First-principles data

With GGA-PBEsol, we obtain for the (100) surface of SrPt2GaAl (space group I-4m2) (6.3 Å film) a surface energy of 1.15 J/m2.
Calculations on a (0 1 0)-oriented surface of Zn2SnAs3 (zinc tin arsenide) (space group Cc, No. 9) (12.2 Å thick layer) with r²SCAN yield a mean distance to the nearest neighbour of 2.451 Å, a distance between the film's outermost nuclei of 10.88 Å and a shortest distance between two atoms of 2.388 Å.